formula, symmetry, system, functional, remark, result
Rh3AgGa2, P4/mmm, -, PBEsol, -, mean atomic volume 14 Å3/atom
tetragonal Pt-Ni-In compound Pt3Ni2In, #123, -, HSE06, doubtful, E_form -0.4 eV atom⁻¹
MgPt2Co, C2/m, -, r²SCAN, -, unit-cell edge length a 5.644 Å; b lattice parameter 7.191 Å; lattice constant c 2.830 Å; calculated density 13.69 g/cc; nearest-neighbor distance averaged over all atoms 2.687 Å; average distance from Co to its 12 nearest neighbors 2.734 Å
orthorhombic Ta-Ru compound Ta3Ru, #71, -, LDA, -, mean atomic volume 16 Å3/atom
rhombohedral C1 Ge1 Ta2, #160, -, r²SCAN, -, E_form -0.5 eV atom⁻¹
tetragonal yttrium disilicide, -, +3% biaxial strain in the (110) plane, r²SCAN, without LO-TO splitting, maximum zone-center phonon frequency (no LO-TO splitting) 396 cm⁻¹
monoclinic Pt1 S2 Se1 Sn1 Te1, #12, -2.4% uniaxial strain along [010], r2SCAN+D3(BJ), -, energy relative to the unstrained structure 4.590 meV per atom; applied uniaxial stress (σ > 0 for tension) -2.531 GPa
Mn3BiI3, Pm, -, PET-OMat-S (machine-learned potential), not the ground state, lowest q = 0 optical phonon frequency ν_opt (minus sign if imaginary) 21.03 cm⁻¹
monoclinic Pt1 S1 Se3 Ti1, #6, -, r2SCAN+D3(BJ), -, unit-cell edge length a 5.887 Å; b lattice parameter 3.583 Å; lattice constant c 5.955 Å; calculated density 6.768 g/cc; nearest-neighbor distance averaged over all atoms 2.423 Å; angle between the a and c axes of the conventional cell 90.43 deg
orthorhombic lead aluminum tantalum oxide (Pb2AlTaO6), #25, -, mBJ, -, calculated minimum direct band gap 2.318 eV
hexagonal Ca-Au-Al compound CaAuAl, #189, on the lattice of CaCuAl, HSE06, -, calculated E_gap 0.0 eV
cubic W-Ru-Zn compound WRu2Zn, #225, at 5 GPa, vdW-DF3-opt1, -, lowest q = 0 optical phonon frequency ν_opt (minus sign if imaginary) 143.0 cm⁻¹
monoclinic lithium vanadium fluoride (LiVF6), #12, "+2.4% uniaxial strain along [001], other dimensions held", HSE06, -, calculated minimum direct band gap 4.961 eV
rhombohedral Cd1 Ga4 P4 S1, #160, -, HSE06, -, calculated E_gap 2.4 eV
rhombohedral sodium silver thallium chloride (NaAg2TlCl6), #146, -, PBEsol, -, compression modulus 34 GPa
tetragonal magnesium boron nitride (Mg3BN3), #123, -, r²SCAN, -, E_form -1.0 eV atom⁻¹
rhombohedral Sr-Ca-Au-Ga compound SrCaAuGa, #160, on the lattice of SrCaRhGa, HSE06, -, mean density of states in a window of roughly ±0.2 eV centred on EF 0.668 states/eV per atom; average electron speed at the Fermi level 4.608 10⁵ m/s
Ga2SnTe4, C2/m, -, PBEsol, -, mean atomic volume 29 Å3/atom
tetragonal scandium hafnium tantalum oxide (Sc2HfTaO), #123, -, AM05, -, mean atomic volume 17 Å3/atom
omega-phase titanium, -, -0.75% uniaxial strain along [0001], TASK, -, mean density of states in a window of roughly ±0.2 eV centred on EF 0.697 states/eV per atom; average electron speed at the Fermi level 2.299 10⁵ m/s
tetragonal In2 N1 P1 Sc4 Y2, #139, -, MS-B86bl, doubtful: the cell and its end members may not have kept one structure, mixing energy relative to YSc2InN and YSc2InP in the P4/mmm structure -5.043 meV per atom
tetragonal Zr-Pd-Au compound Zr4PdAu, #123, -, optB88-vdW, -, mean atomic volume 21 Å3/atom
monoclinic Cd1 Cu2 Ge1 S3 Se1, #8, -, HSE06, -, lowest q = 0 optical phonon frequency ν_opt (minus sign if imaginary) 59.05 cm⁻¹
tetragonal Ge1 O8 Sn1 Zr2, #82, -, r²SCAN, -, "calculated density 6.314 g/cc; nearest-neighbor distance averaged over all atoms 1.922 Å; unit-cell edge length a 4.991 Å; lattice constant c 10.60 Å; ⟨dNN⟩ (Sn site, 4-fold coordination) 1.979 Å"
orthorhombic Al4 C2 Mn1 Ti3 Y2, #69, -, AM05, not the ground state, mean density of states in a window of roughly ±0.4 eV centred on EF 0.642 states/eV per atom; spin polarization around the Fermi energy 12.91 %; maximum site-projected spin moment 1.924 Bohr magnetons
Pb6SSe5, C2/m, -1% biaxial strain in the (100) plane, r²SCAN, -, calculated minimum direct band gap 0.623 eV
monoclinic Ta-Li compound Ta2Li, #11, -, r²SCAN, without LO-TO splitting, maximum zone-center phonon frequency (no LO-TO splitting) 385 cm⁻¹
rhombohedral rubidium gallium hydride (RbGaH), #166, -, PBEsol, -, compression modulus 17 GPa
monoclinic H2 Rb2 Te1, #15, -0.8% biaxial strain in the (100) plane, PET-OMat-S (machine-learned potential), -, mean atomic volume 32 Å3/atom
orthorhombic Ge1 Ir1 Ni1 Si1, #31, -, PET-OMat-S (machine-learned potential), -, lowest q = 0 optical phonon frequency ν_opt (minus sign if imaginary) 82.84 cm⁻¹
BiSAt, P21/m, +4.5% uniaxial strain along [100], BEEF-vdW, -, mean atomic volume 41 Å3/atom
SrBaO4, C2, on the lattice of SrCaO4, HSE06, -, calculated E_gap 4.3 eV